{"formula": "amorphous HfO₂ with a surface OH density of 6.7 nm⁻²", "case": "Cl atom (bonded to Si; one of 3 alike) of intact adsorbed Si2Cl6, 0.84 nm⁻² coverage", "xc": "r²SCAN+rVV10", "remark": "one small patch, and a learned potential made the glass; at best metastable, as a reacted form is lower", "d_Cl-Si [Å]": 2.04, "height above the topmost non-hydrogen atom of the adsorbate-free surface [Å]": 3.8}
{"formula": "amorphous In-Ga-Zn oxide (In:Ga:Zn = 2:3:1)", "case": "O atom (neighbours In at 2.07 Å (which has 5 O), In at 2.13 Å (6 O), In at 2.14 Å (6 O), In at 2.30 Å (6 O)), defect-free, quenched sample 4, 1 eV broadening, energy scale calibrated to ZnO's measured peak", "xc": "r²SCAN with half a core hole", "remark": "such values missed their lab check; a learned potential made the glass", "X-ray absorption onset E_onset at the O K edge (0.25 Mb criterion) [eV]": 531.75, "O K-edge XAS centroid (528–548 eV) [eV]": 538.63, "O K-edge XAS peak position (1st of 4 peaks) [eV]": 533.5, "O K-edge absorption peak energy (2nd of 4 peaks) [eV]": 538.3, "O K-edge XAS peak energy E_peak (3rd of 4) [eV]": 540.2, "location of the 4th of 4 maxima in the O K-edge absorption cross-section [eV]": 542.8}
{"formula": "hydrogenated amorphous silicon, with 10% H (modelled as H12Si108)", "case": "reaction Si-Si + CH3OH → Si-OCH3 + H-Si of one molecule with one Si-Si bond, at one 2.29 Å bond picked as typical, with the attacked Si bonded to 2 H and 2 Si, and the leaving Si to 4 Si at angles of 101°, 103° and 132° to the bond", "xc": "rev-vdW-DF2 on r²SCAN+rVV10 geometries", "remark": "not checked against measurements; a learned potential made the glass; some cells of the glass have a lower form", "ΔE(free molecule + empty glass → pre-reaction complex) [eV]": 0.87}
{"formula": "OH/H-terminated Ge(100)-(2×1) (one of each per dimer, all OH on the same side of the dimer row)", "case": "F atom (bonded to Ge of the surface; F-surface Ge 1.80 Å) of reacted ClF3 (split into ClF (with no bond to the surface) and 2 × F (on Ge)), 0.78 nm⁻² coverage", "xc": "r²SCAN ΔSCF on r²SCAN+rVV10 geometries", "remark": "not checked against measurements; other products may be lower", "core-level F 1s binding-energy shift relative to F bonded to Cl in gaseous ClF₃, a mean over 3 such atoms [eV]": -3.81, "initial-state contribution to the F 1s core-level shift relative to F bonded to Cl in gaseous ClF₃, a mean over 3 such atoms [eV]": -1.55, "final-state (screening) contribution to the F 1s binding-energy shift relative to F bonded to Cl in gaseous ClF₃, averaged over 3 such atoms [eV]": -2.26}
{"formula": "β-Si₃N₄ (0001) surface without adsorbates", "case": "Si atom (bonded to 4 C) of intact adsorbed SiMe4, 0.67 nm⁻² coverage", "xc": "HSE06 ΔSCF on r²SCAN+rVV10 geometries", "remark": "its lab check passed, but had no case like this; the surface is metastable, as it has a lower form; at best metastable, as a reacted form is lower", "Si 2p3/2 BE (vs. E_vac of the adsorbate-free surface, one-point calibration to experiment) [eV]": 106.70, "Si 2p3/2 core-level shift with respect to the substrate line [eV]": -0.11}
{"formula": "InGaZnO₄", "case": "recoil event initiated on the oxygen sublattice, layered, ordered Ga/Zn sites, lattice constants b < a < c, 2 Ga + 2 Zn neighbours, 182 atoms, T = 0 K, PKA direction [1 -0.3 -0.75], 42° from the nearest bond direction, impact parameter 0.3 Å on the O atom 2.6 Å along the path, single run with E_PKA = 24.8 eV", "xc": "HSE06 on r²SCAN geometries", "remark": "not checked against measurements", "stored energy E_stored of the displacement damage after structural relaxation [eV]": 6.05}
{"formula": "Hf(OEt)4 adsorbed on hydroxylated anatase TiO2(001), with 4.7 terminal OH per nm²", "case": "coverage 0.39 × 10¹⁴ cm⁻², molecular state", "xc": "r²SCAN+rVV10", "remark": "the real surface's reconstruction is left out", "net QTAIM charge of the adsorbate [e]": 0.26, "change in vacuum level on adsorption [eV]": -0.71}
{"formula": "one strontium atom on an unsupported 1T-HfS₂ monolayer with two sulfur vacancies, one on each side, at the closest possible distance", "case": "at the highest point of the minimum-energy path through the sheet", "xc": "r²SCAN+rVV10", "absolute out-of-plane displacement from the sheet mid-plane [Å]": 1.83, "QTAIM charge of Sr [e]": 1.56, "Hirshfeld spin moment of Sr [μ_B]": 0.00, "spin moment of the whole cell (N↑ − N↓) [μ_B]": 0.0, "minimum Sr–S distance [Å]": 2.94, "minimum Sr–Hf distance [Å]": 3.44}
{"formula": "oxygen vacancy near the HfSiO₄/Si(001) interface", "case": "d = 0.7 Å into a-HfSiO₄ from the lower Si(001) interface (interface 2), site bonded to 2×Hf + 1×Si", "xc": "TASK", "remark": "one site in one model; one charge is only metastable; the same calculation in HSE06 missed its lab check", "energy of the +1/0 charge transition level above the valence-band maximum of silicon [eV]": -0.41}
{"formula": "zinc-blende GaP", "sg": "F-43m", "case": "Si on Ga's site next to Te on P's site, charge +1, spin 1/2, about C3v symmetry, nucleus: Te with 3 Ga at 2.64 Å and 1 Si at 2.87 Å, part of the defect, 2.87 Å from the atom with the most spin", "xc": "hybrid DFT (HSE06)", "remark": "this charge is never the stable one", "net unpaired spin inside the atomic Voronoi polyhedron [electrons]": 0.037, "N_s↑ − N_s↓ in the atom's PAW sphere [electrons]": 0.016, "local p-channel spin population (PAW-sphere projection) [electrons]": 0.016, "d-orbital spin population in the atom's PAW sphere [electrons]": 0.002}
{"formula": "single Sb atom adsorbed on the bare (001) surface of W₂N in the tetragonal β-Mo₂N structure", "xc": "rev-vdW-DF2", "remark": "not checked against measurements; the surface is metastable, as it has a lower form", "atomic adsorption energy with respect to the isolated atom (negative means binding) [eV]": -4.974}
{"formula": "ruthenium at the symmetric [1-10] tilt boundary Σ3 (112) of fcc iridium", "case": "areal solute density 1.38 atoms/nm²", "xc": "DFT (r2SCAN)", "remark": "this method missed its lab check; the solute's site lies off the boundary plane", "lowest segregation energy E_seg,min with respect to the most stable solute site in bulk Ir (negative if bound) [eV]": 0.02}
{"formula": "gas-phase dissociative ionization e⁻ + CoCp(vtms) → CoCp + SiMe3(vinyl)⁺ + 2 e⁻", "case": "vtms: vinyltrimethylsilane", "xc": "B2GP-PLYP-D3(BJ)//ωB97X-D3(BJ)", "remark": "not checked against measurements; spin-contaminated", "thermochemical reaction threshold ΔE(0 K) [eV]": 10.65}
{"formula": "Q³ α-cristobalite SiO₂(101) surface (4.9 SiOH nm⁻²)", "case": "band of the bend of OH bonded to Hf and Si (one mode per cell) at the reacting site after the step O-HfBr3* + H2S → O-HfBr2(SH)* + HBr (earlier: HfBr4 binds at O-H and loses Br as HBr), slab model with a cell area of 1.6 nm²", "xc": "r²SCAN+rVV10", "remark": "such values missed their lab check in r2SCAN+rVV10; the product may have lower forms", "ν̃_harm [cm⁻¹]": 1098}
{"formula": "Ru2Si", "sg": "Pnma", "case": "free-standing 0.87 nm diameter [100] nanowire, 24 atoms per repeat, as Ru16Si8, 300 K, current along the wire", "xc": "RPBE on rescaled r²SCAN geometries", "remark": "not checked against measurements; partly reconstructed from the ideal cut", "ballistic conductance G_b with E_F shifted by -0.2 eV [G₀]": 3.62, "ballistic conductance G_b with E_F shifted by -0.1 eV [G₀]": 3.00, "ballistic conductance G_b with E_F shifted by +0.1 eV [G₀]": 3.35, "ballistic conductance G_b with E_F shifted by +0.2 eV [G₀]": 4.13}
{"formula": "surface reaction TiCl₄(ad) → TiCl₃(ad) + Cl(ad) on the Si termination of C54-TiSi₂(111) in the presence of 5.9 preadsorbed I atoms per nm²", "case": "periodic surface cell of 1.36 square nanometres", "xc": "harmonic transition-state theory on optB88-vdW//rev-vdW-DF2", "remark": "the same calculation in rev-vdW-DF2 missed its lab check on clean surfaces' barriers; the layer has a lower arrangement that the search missed; only an estimate, as no saddle converged; may be too fast, as any rise to the separated fragments isn't counted", "lg(k_fwd/s⁻¹) at 200 °C": 6.0, "lg(k_fwd/s⁻¹) at 300 °C": 7.0, "lg(k_fwd/s⁻¹) at 400 °C": 7.6}
{"formula": "simulation model 2 of a non-crystalline SiO₂ layer over non-crystalline InGaZnO₄", "case": "Si atom (bonded to 4 O at 1.62 to 1.65 Å; 2.8 Å from the defect's centre; 1.1 Å into the amorphous SiO2 from the interface) at an O vacancy with added H (charge +1; 1.0 Å into the amorphous InGaZnO4 from the interface) in a stack", "xc": "PBEsol ΔSCF on HSE06 geometries", "remark": "atoms' shifts narrowly missed their lab check; one small model of the interface; includes a wider rearrangement of the stack; the frozen core made Si's shifts 12% too large in test molecules", "ΔBE (Si 2p, same atom, with defect minus without) [eV]": 0.78, "Si 2p core-level shift in the initial-state approximation, with respect to the same atom in the absence of the defect [eV]": 0.70, "final-state term of ΔE_B(Si 2p) relative to the same atom in the defect-free model [eV]": 0.08}
{"formula": "reaction of HF with Hf(OH)₃(NHHfF₃) in water to give HfF₄ and Hf(OH)₃(NH₂)", "case": "in pure water, 1 M undissociated molecules, continuum solvation only", "xc": "r²SCAN-D4/SMD//B3LYP-D4", "remark": "checked against only a few measurements; the continuum hydrates HF too weakly", "reaction free energy at 25 °C [kJ/mol]": -101.2}
{"formula": "fluorinated m-ZrO₂(-111), F areal density 18.0 × 10¹⁴ cm⁻²", "case": "reaction Zr* + F* + Htfac(g) → Zr(tfac)* + HF(g) (tfac = trifluoroacetylacetonate) at a top Zr atom (originally bonded to 6 F; already out on the surface, 6.4 Å from its lattice site), after surface restructuring, in a cell of 1.33 nm²", "xc": "RPBE//r²SCAN+rVV10", "remark": "not checked against measurements; the surface has many rebuilt forms, and lower ones may exist; the surface is metastable, as it has a lower form", "reaction energy ΔE for taking up the ligand [eV]": 0.60}
{"formula": "4H-SiC", "sg": "P63mc", "case": "C on Si's site next to Cl on C's site, on the hexagonal site of C and the quasi-cubic site of Si, net spin 0 μB at charge +3 and 1 μB at charge +2, in a metastable form at charge +2", "xc": "HISS", "remark": "this method missed its lab check", "(3+/2+) defect level above the top of the valence band [eV]": 1.14, "(3+/2+) defect level below the bottom of the conduction band [eV]": 2.54}
{"formula": "clean bixbyite Y₂O₃(111) surface", "case": "C atom (in C3H9Si; bonded to 3 H and Si; one of 2 alike) of reacted SiMe3Cl (split into C3H9Si (on O and Y) and Cl (on Y)), 0.52 nm⁻² coverage", "xc": "HSE06 ΔSCF on r²SCAN+rVV10 geometries", "remark": "its lab check passed, but had no case like this; other products may be lower", "C 1s BE (vs. E_vac of the adsorbate-free surface, one-point calibration to experiment) [eV]": 288.93}
{"formula": "beta-Ga₂O₃", "sg": "C2/m, no. 12", "case": "Ga–N defect pair (Gaᵢ–N(O)), charge +1, spin 1/2, on the O site with 3 Ga at a mean 1.87 Å, about Cs symmetry, nucleus: O with 3 Ga at 1.81 to 1.94 Å, 4.41 Å from the atom with the most spin, mean of 4 alike", "xc": "hybrid DFT (HSE06)", "remark": "this charge is never the stable one", "Fermi contact hyperfine coupling a_iso of ¹⁷O [MHz]": -4.67, "uniaxial hyperfine constant b of the oxygen-17 nucleus (A∥ = a + 2b) [MHz]": -0.37, "¹⁷O C_Q [MHz]": 5.29, "η_EFG": 0.38, "net unpaired spin inside the atomic Voronoi polyhedron [electrons]": 0.003, "N_s↑ − N_s↓ in the atom's PAW sphere [electrons]": 0.001}
{"formula": "product complex of the gas-phase silylation Rh(Me-amd)(CO)2 + SiH4 → Rh(SiH3)(CO)2 + HMe-amd", "case": "singlet; HMe-amd: N,N'-dimethylacetamidine, Me-amd: N,N'-dimethylacetamidinate", "xc": "ωB97X-D3(BJ)", "Rh–N distance (bond broken in the reaction) [Å]": 2.12, "Mayer bond index of the Rh-N bond that the reaction cleaves": 0.33, "H–Si distance (bond broken in the reaction) [Å]": 3.14, "Mayer bond index of the H-Si bond that the reaction cleaves": 0.00, "Rh-Si bond distance (bond that forms during the reaction) [Å]": 2.38, "rhodium-silicon bond order from Mayer analysis for the bond that the reaction forms": 0.81}
{"formula": "reaction H₂* → 2 H* on H-precovered (13.8 nm⁻²), Al/Rh-terminated RhAl(110)", "case": "periodic surface cell of 1.01 square nanometres", "xc": "harmonic transition-state theory on optB88-vdW//rev-vdW-DF2", "remark": "the same calculation in rev-vdW-DF2 missed its lab check on clean surfaces' barriers; getting through the layer probably has a higher barrier", "lg(k_fwd/s⁻¹) at 200 °C": 6.7, "lg(k_fwd/s⁻¹) at 300 °C": 7.2, "lg(k_fwd/s⁻¹) at 400 °C": 7.6, "log₁₀(k_−1/s⁻¹), reverse step, per site with θ = 1 for each reacting adsorbate, T = 300 °C": 11.5, "log10 γ (reaction probability per gas-phase collision with the surface, no blocking by the layer, 300 °C)": -4.0}
{"formula": "reaction Si(SiH₃)₂(OH)-SiH₃ + OH⁻ (Si-Si cleavage, aqueous, Si cluster model)", "case": "explicit solvation by 4 further H2O, 1 mol dm⁻³ etchant, by an associative mechanism", "xc": "r²SCAN-D4/SMD//B3LYP-D4", "remark": "this method missed its lab check; the change with temperature is unreliable", "log10 of the Eyring rate constant per bond (s⁻¹) at 80 °C and 1 M etchant": 4.5}
{"formula": "breaking of the In-N bond in a cluster model of InN, InF₂(H₂O)-NHIn(OH)₂(H₂O), on reaction with H₃PO₄ in the aqueous phase", "case": "3 extra explicit H2O, [etchant] = 1 M, incoming ligand coordinates to the metal first", "xc": "ωB97M-V/SMD//B3LYP-D4", "remark": "this method missed its lab check; the change with temperature is unreliable; the metal has fewer neighbors than in many solids, so may react far more easily than its film; the metal may hold too few waters; ωB97M-V's barriers on metals are below measured ones; forms with a further bridge, which can be much lower, were left out", "Gibbs free energy barrier at 80 °C (largest rise from the reactants or any preceding minimum, including off-path minima) [kJ/mol]": 87.8, "log10 of the Eyring rate constant per bond (s⁻¹) at 80 °C and 1 M etchant": -0.1, "Gibbs free energy barrier at 160 °C (largest rise from the reactants or any preceding minimum, including off-path minima) [kJ/mol]": 90.7, "log10 of the Eyring rate constant per bond (s⁻¹) at 160 °C and 1 M etchant": 2.0}
{"formula": "clean InN(0001)-(2×2) surface with In adatoms", "case": "reaction C3H8(g) → CH(CH3)2* + H* (dissociative adsorption; CH(CH3)2 goes to the In adatom and H to the In rest atom) at an adatom and the nearest rest atom (bare In and bare In), 1.30 nm² simulation cell", "xc": "RPBE//r²SCAN+rVV10", "remark": "not checked against measurements; its electronic state is in doubt", "reaction energy from separated reactants to product [eV]": 0.44}
{"formula": "reaction Al(CH3CH(CH2)CH3)(Cp)* → Al(CH3CH(CH2)CH3)* + (Cp)* on Al/Cu-terminated θ-CuAl2(101)", "xc": "rev-vdW-DF2", "Al–C distance in the transition state, breaking bond [Å]": 2.88, "rigid-slab imaginary frequency at the first-order saddle point, given as a positive number [cm⁻¹]": 85, "Bader charge on the adsorbate in the transition state (net) [e]": -0.05, "change in forward activation energy on including zero-point energy [eV]": -0.01}
{"formula": "aqueous Ga–O bond breaking by the OH⁻ ion in a silicate of gallium modeled as the cluster [Ga(OH)₃-OSi(OH)₃]⁻", "case": "3 additional explicit water molecules, 1 M etchant, hydrolysis", "xc": "ωB97M-V/SMD//B3LYP-D4", "remark": "this method missed its lab check; continuum solvation is poor at so high a charge; includes the metal's uptake of water; the metal may hold too few waters; forms with a further bridge, which can be much lower, were left out", "electronic energy of the Ga–O bond-breaking TS with respect to the isolated reactants [kJ/mol]": -54.6}
{"formula": "amorphous 1:3:6 indium-gallium-zinc oxide", "case": "Zn atom (bonded to 4 O; 2.94 Å from the defect) at an O vacancy with one H 2.9 Å away (charge -1; as H on metal; the missing O was bonded to 1 Ga and 3 Zn; the metals nearest to the vacant site are Zn at 1.7 Å, Ga at 1.7 Å, Zn at 1.7 Å, Zn at 2.6 Å and Zn at 2.9 Å)", "xc": "DFT (r2SCAN)", "remark": "such values missed their lab check; a learned potential made the glass; metals trap two of the electrons, and in HSE06 such forms are almost never as stable as charge +1", "C_Q (e²qQ/h) of ⁶⁷Zn [MHz]": 25.7, "quadrupolar asymmetry": 0.39}
{"formula": "F adsorbed on clean Rh(100), coverage 7.0 nm⁻²", "case": "in-plane supercell area: 1.15 nm2", "xc": "rev-vdW-DF2//r²SCAN+rVV10", "remark": "r2SCAN+rVV10 missed its lab check on level shifts", "Φ [eV]": 6.58, "work function change upon surface modification [eV]": 1.20}
{"formula": "initially bare (110)-oriented rutile SnO₂ after replacement of 4.7 × 10¹⁴ O atoms/cm² with 2 Br per atom removed", "case": "in-plane supercell area: 1.29 nm2", "xc": "r²SCAN+rVV10", "remark": "sensitive to the slab's thickness", "Q_Bader (mean, before modification) of surface Sn that ends up bonded to 1 added Br [e]": 2.53, "Q_Bader (mean, after modification) of surface Sn bonded to 1 added Br [e]": 2.46, "mean Sn–O back-bond length before modification, for back bonds that stay intact, surface Sn bonded to 1 of the added Br [Å]": 2.035, "mean Sn–O back-bond length after modification, intact back bonds of surface Sn bonded to 1 added Br [Å]": 2.078}